Crystal & Space group & Functional & Remark & Result \\
\hline
BaSnBiTaO6 & Cm & r²SCAN+rVV10 & - & mh* (harmonic average over directions) 1.461 m_0 \\
trigonal HgZn2SSe2 & #156 & r²SCAN+D3(BJ)+SOC & - & mh* (harmonic average over directions) 0.185 m_0 \\
monoclinic CaThI4Br2 & #5 & rev-vdW-DF2 & doubtful & mh* (harmonic average over directions) 1.323 m_0 \\
rhombohedral LaHBr2 & #160 & TASK & doubtful & mh* (harmonic average over directions) 3.102 m_0 \\
tetragonal YScV2O8 (yttrium scandium vanadium oxide) & #119 & SCAN & - & mh* (harmonic average over directions) 4.071 m_0 \\
tetragonal Mg2ZnCdS4 (magnesium zinc cadmium sulfide) & #82 & r²SCAN+D3(BJ) & - & mh* (harmonic average over directions) 0.577 m_0 \\
tetragonal CuAgCdSnS4 & #82 & r2SCAN & - & mh* (harmonic average over directions) 0.239 m_0; maximum zone-centre phonon frequency ω_max of the modelled cell 335.2 cm⁻¹; energy of mixing ΔE_mix (reference states: Cu2CdSnS4 and Ag2CdSnS4, both in space group I-42m) -1.461 meV atom⁻¹ \\
Sr2AuP & Fm-3m & LDA & - & mh* (harmonic average over directions) 0.140 m_0; GH 33.32 GPa; VRH Young's modulus 83.69 GPa; elastic stiffness coefficient c11 116.2 GPa; elastic stiffness coefficient c12 27.56 GPa \\
monoclinic Zn2Cd2SeS2Te & #8 & SOGGA & - & mh* (harmonic average over directions) 0.210 m_0 \\
tetragonal Cs2K2OBr2 & #139 & WC & doubtful & mh* (harmonic average over directions) 1.810 m_0 \\
rhombohedral Pb2Cd2S3Se & #166 & LDA & - & mh* (harmonic average over directions) 0.369 m_0 \\
Rb2AuCuS2 & C2/m & PBEsol & doubtful & mh* (harmonic average over directions) 0.421 m_0 \\
monoclinic InSeO3F & #11 & mBEEF & - & mh* (harmonic average over directions) 1.625 m_0 \\
monoclinic LiZrAsO5 & #15 & AM05 & doubtful & mh* (harmonic average over directions) 0.723 m_0 \\
tetragonal Rb2SrMgSb2 (rubidium strontium magnesium antimonide) & #115 & r2SCAN & doubtful & mh* (harmonic average over directions) 2.405 m_0 \\
tetragonal Mg5S4Te & #119 & LDA & - & mh* (harmonic average over directions) 0.599 m_0; GH 16.35 GPa; VRH Young's modulus 44.66 GPa; elastic stiffness coefficient c11 86.49 GPa; elastic stiffness coefficient c12 35.11 GPa \\
rhombohedral Ag2SnGeCl6 & #146 & WC & - & mh* (harmonic average over directions) 1.798 m_0 \\
trigonal CsKSeS & #156 & HLE17 & doubtful & mh* (harmonic average over directions) 4.256 m_0 \\
monoclinic Zn3HgSe4 (zinc mercury selenide) & #8 & AM05+U & - & mh* (harmonic average over directions) 0.203 m_0 \\
tetragonal AgCuAl2Se4 (silver copper aluminum selenide) & #121 & r²SCAN+D3(BJ)-ATM & - & mh* (harmonic average over directions) 0.419 m_0 \\
monoclinic PtS2Cl2 & #12 & LDA (VWN) & doubtful & mh* (harmonic average over directions) 0.481 m_0 \\
Mg2HfGe3O10 & Cm & r2SCAN & - & mh* (harmonic average over directions) 2.487 m_0; maximum zone-centre phonon frequency ω_max of the modelled cell 830.0 cm⁻¹; energy of mixing ΔE_mix (reference states: MgGe2O5 and MgHf2O5, both in space group Cmcm) 32.51 meV atom⁻¹ \\
monoclinic KCP & #9 & LAK & doubtful & mh* (harmonic average over directions) 7.924 m_0 \\
monoclinic Sc4InGaN6 (scandium indium gallium nitride) & #12 & PBEsol & - & mh* (harmonic average over directions) 0.537 m_0; GH 128.1 GPa; VRH Young's modulus 318.2 GPa; Poisson's ratio (Hill) 0.242; longitudinal wave velocity of the polycrystalline aggregate 8.216 km s⁻¹ \\
rhombohedral GaAl2BAs4 & #160 & LDA & - & mh* (harmonic average over directions) 0.151 m_0 \\
orthorhombic NaLi2VS2Se2 & #35 & LDA & doubtful & mh* (harmonic average over directions) 2.638 m_0 \\
cubic RbYRuH6 (rubidium yttrium ruthenium hydride) & #216 & PBEsol & doubtful & mh* (harmonic average over directions) 5.370 m_0 \\
rhombohedral Mg4SSeTe2 & #160 & PBEsol & - & mh* (harmonic average over directions) 0.478 m_0 \\
rhombohedral Ga2Al3P2Sb3 & #160 & r2SCAN & - & mh* (harmonic average over directions) 0.177 m_0 \\
monoclinic Sc2YN3 (scandium yttrium nitride) & #11 & r²SCAN+rVV10 & - & mh* (harmonic average over directions) 0.359 m_0 \\
rhombohedral MgGa2SnO6 (magnesium gallium tin oxide) & #146 & PBEsol & - & mh* (harmonic average over directions) 1.638 m_0; GH 83.56 GPa; VRH Young's modulus 217.4 GPa; elastic stiffness coefficient c11 323.8 GPa; elastic stiffness coefficient c12 147.4 GPa \\
triclinic Li2MgPbSe3S & #1 & N12 & - & mh* (harmonic average over directions) 0.569 m_0 \\